| compound | symmetry | system | functional | result |
|---|---|---|---|---|
| Al3Ta | P4/mmm | - | DFT-PBEsol | in-plane ρλ product 9.650 10⁻¹⁶ Ω m²; ρ_0λ along c 17.61 10⁻¹⁶ Ω m² |
| CMoN2Nb2 | P3m1 | - | DFT-PBEsol | in-plane ρλ product 22.52 10⁻¹⁶ Ω m²; ρ_0λ along c 57.29 10⁻¹⁶ Ω m²; Poisson's ratio ν_H in the Hill approximation 0.234; polycrystalline longitudinal elastic wave velocity v_l 8.700 km s⁻¹; polycrystalline transverse sound velocity 5.129 km s⁻¹; Debye temperature derived from elastic moduli 772.3 K |
| L10 AuCu | P4/mmm | +1% biaxial strain in the (001) plane | DFT-r2SCAN | in-plane ρλ product 7.399 10⁻¹⁶ Ω m²; ρ_0λ along c 8.794 10⁻¹⁶ Ω m² |
| CNZr2 | R-3m | - | DFT-PBEsol | in-plane ρλ product 10.45 10⁻¹⁶ Ω m²; ρ_0λ along c 10.39 10⁻¹⁶ Ω m² |
| CMo2NTi2 | I-4m2 | - | DFT-PBEsol | in-plane ρλ product 10.71 10⁻¹⁶ Ω m²; ρ_0λ along c 11.70 10⁻¹⁶ Ω m²; Poisson's ratio ν_H in the Hill approximation 0.298; polycrystalline longitudinal elastic wave velocity v_l 6.918 km s⁻¹; polycrystalline transverse sound velocity 3.710 km s⁻¹; Debye temperature derived from elastic moduli 533.3 K |
| MoP | P-6m2 | uniaxial [0001] strain of +1.6% | AM05 | in-plane ρλ product 12.48 10⁻¹⁶ Ω m²; ρ_0λ along c 8.890 10⁻¹⁶ Ω m²; total energy per atom referenced to zero strain 4.481 meV per atom; uniaxial normal stress (compression negative) 6.390 GPa |
| Au2Sc | I4/mmm | - | DFT-r2SCAN | in-plane ρλ product 16.12 10⁻¹⁶ Ω m²; ρ_0λ along c 17.22 10⁻¹⁶ Ω m² |
| α-Ti | P63/mmc | -2.4% biaxial strain in the (0001) plane | DFT-r2SCAN | in-plane ρλ product 14.06 10⁻¹⁶ Ω m²; ρ_0λ along c 10.28 10⁻¹⁶ Ω m²; total energy per atom referenced to zero strain 14.18 meV per atom; average in-plane normal stress (+ tensile, − compressive) -5.661 GPa |
| B1 LuS | - | ε_biax = -0.75% in the (001) plane | DFT-PBEsol | in-plane ρλ product 8.980 10⁻¹⁶ Ω m²; ρ_0λ along c 9.149 10⁻¹⁶ Ω m²; total energy per atom referenced to zero strain 2.094 meV per atom; average in-plane normal stress (+ tensile, − compressive) -2.426 GPa |
| VNbC2 | P-6m2 | - | DFT-PBEsol | in-plane ρλ product 10.59 10⁻¹⁶ Ω m²; ρ_0λ along c 5.686 10⁻¹⁶ Ω m² |
| hexagonal Ag2O | - | - | DFT-PBEsol | in-plane ρλ product 10.14 10⁻¹⁶ Ω m²; ρ_0λ along c 10.07 10⁻¹⁶ Ω m² |
| delta-H2Ti | Fm-3m | under biaxial strain of +2% in the (001) plane, other dimensions fixed | DFT-PBEsol | in-plane ρλ product 11.34 10⁻¹⁶ Ω m²; ρ_0λ along c 12.97 10⁻¹⁶ Ω m²; total energy per atom referenced to zero strain 4.882 meV per atom; average in-plane normal stress (+ tensile, − compressive) 5.422 GPa |
| CHf2N2V | P3m1 | - | DFT-r2SCAN | in-plane ρλ product 10.09 10⁻¹⁶ Ω m²; ρ_0λ along c 32.19 10⁻¹⁶ Ω m²; Poisson's ratio ν_H in the Hill approximation 0.221; polycrystalline longitudinal elastic wave velocity v_l 6.540 km s⁻¹; polycrystalline transverse sound velocity 3.915 km s⁻¹; Debye temperature derived from elastic moduli 581.2 K |
| CHfNW | P3m1 | - | DFT-r2SCAN | in-plane ρλ product 10.78 10⁻¹⁶ Ω m²; ρ_0λ along c 128.1 10⁻¹⁶ Ω m² |
| bcc V | - | ε_biax = +0.5% in the (001) plane | DFT-PBE | in-plane ρλ product 3.533 10⁻¹⁶ Ω m²; ρ_0λ along c 3.490 10⁻¹⁶ Ω m²; total energy per atom referenced to zero strain 0.410 meV per atom; average in-plane normal stress (+ tensile, − compressive) 1.127 GPa |
| Lu | P63/mmc | - | DFT-PBEsol | in-plane ρλ product 13.52 10⁻¹⁶ Ω m²; ρ_0λ along c 5.875 10⁻¹⁶ Ω m² |
| Cu | - | ε_biax = -0.8% in the (001) plane | DFT-r2SCAN | in-plane ρλ product 6.547 10⁻¹⁶ Ω m²; ρ_0λ along c 6.499 10⁻¹⁶ Ω m²; total energy per atom referenced to zero strain 0.534 meV per atom; average in-plane normal stress (+ tensile, − compressive) -1.101 GPa |
| Mo | - | uniaxial [111] strain of +1% | DFT-PBE | in-plane ρλ product 5.944 10⁻¹⁶ Ω m²; ρ_0λ along c 5.885 10⁻¹⁶ Ω m² |
| Al | - | under biaxial strain of +1.5% in the (001) plane, other dimensions fixed | DFT-PBE | in-plane ρλ product 4.899 10⁻¹⁶ Ω m²; ρ_0λ along c 5.051 10⁻¹⁶ Ω m² |
| rock-salt CTa | - | ε_biax = +1.6% in the (001) plane | DFT-PBEsol | in-plane ρλ product 7.058 10⁻¹⁶ Ω m²; ρ_0λ along c 6.983 10⁻¹⁶ Ω m²; total energy per atom referenced to zero strain 14.04 meV per atom; average in-plane normal stress (+ tensile, − compressive) 12.45 GPa |
| AlB2-type B2Y | - | P = 3 GPa | BLYP | in-plane ρλ product 11.06 10⁻¹⁶ Ω m²; ρ_0λ along c 14.72 10⁻¹⁶ Ω m² |
| IrCuAl2 | P4/mmm | - | DFT-PBEsol | in-plane ρλ product 16.91 10⁻¹⁶ Ω m²; ρ_0λ along c 8.506 10⁻¹⁶ Ω m²; Poisson's ratio ν_H in the Hill approximation 0.303; polycrystalline longitudinal elastic wave velocity v_l 5.436 km s⁻¹; polycrystalline transverse sound velocity 2.890 km s⁻¹; Debye temperature derived from elastic moduli 407.6 K |
| γ-AlTi | P4/mmm | P = 2 GPa | vdW-DF-cx | in-plane ρλ product 7.997 10⁻¹⁶ Ω m²; ρ_0λ along c 10.22 10⁻¹⁶ Ω m² |
| D022 Al3Ti | - | P = 3 GPa | DFT-PBEsol | in-plane ρλ product 13.90 10⁻¹⁶ Ω m²; ρ_0λ along c 14.84 10⁻¹⁶ Ω m² |
| hcp Mg | P63/mmc | -1.5% biaxial strain in the (0001) plane | DFT-PBE | in-plane ρλ product 10.00 10⁻¹⁶ Ω m²; ρ_0λ along c 8.540 10⁻¹⁶ Ω m²; total energy per atom referenced to zero strain 0.835 meV per atom; average in-plane normal stress (+ tensile, − compressive) -0.448 GPa |
| CNRuTi | P3m1 | constrained to the TiNbCN lattice | DFT-PBEsol | in-plane ρλ product 9.853 10⁻¹⁶ Ω m²; ρ_0λ along c 90.82 10⁻¹⁶ Ω m² |
| fluorite-type NbH2 | Fm-3m | +2.4% uniaxial strain along [001], other dimensions held | DFT-PBEsol | in-plane ρλ product 8.569 10⁻¹⁶ Ω m²; ρ_0λ along c 7.587 10⁻¹⁶ Ω m²; total energy per atom referenced to zero strain 3.849 meV per atom; uniaxial normal stress (compression negative) 6.572 GPa |
| AgCu2Rh | P4/mmm | constrained to the NiAgCu2 lattice | DFT-PBEsol | in-plane ρλ product 7.696 10⁻¹⁶ Ω m²; ρ_0λ along c 8.995 10⁻¹⁶ Ω m² |
| NaCl-type AsSn | - | uniaxial [001] strain of -1% | DFT-r2SCAN | in-plane ρλ product 9.778 10⁻¹⁶ Ω m²; ρ_0λ along c 9.343 10⁻¹⁶ Ω m²; total energy per atom referenced to zero strain 1.283 meV per atom; uniaxial normal stress (compression negative) -1.687 GPa |
| MoTaTi | I4mm | - | DFT-r2SCAN | in-plane ρλ product 5.535 10⁻¹⁶ Ω m²; ρ_0λ along c 13.01 10⁻¹⁶ Ω m² |
| Ta | Im-3m | +3% biaxial strain in the (001) plane | DFT-PBEsol | in-plane ρλ product 4.540 10⁻¹⁶ Ω m²; ρ_0λ along c 3.810 10⁻¹⁶ Ω m²; average in-plane normal stress (+ tensile, − compressive) 5.944 GPa |
| hcp Hf | - | P = 4 GPa | revPBE | in-plane ρλ product 15.22 10⁻¹⁶ Ω m²; ρ_0λ along c 11.85 10⁻¹⁶ Ω m² |